Simulation summary

r²SCAN predicts that monoclinic In2N6Sc3Y [#10] has a lattice constant a of 5.702 Å, a lattice constant b of 3.276 Å and a lattice constant c of 7.980 Å. rVV10 gives a neutral Se vacancy (site 2 of 4) in SnPt3S4Se4 [P3m1] (36-atom cell) a density of states within about 0.4 eV of the Fermi level of 0.238 states/eV per atom. r²SCAN gives a neutral Zr-on-Ti antisite in Zr2TiAu [P4/mmm] (32-atom cell) a density of states within about 0.4 eV of the Fermi level of 0.832 states/eV per atom. MN12-L gives a neutral vacant nickel site in cubic GaNi4Sc [#216] (24-atom cell) a density of states within about 0.4 eV of the Fermi level of 0.716 states/eV per atom.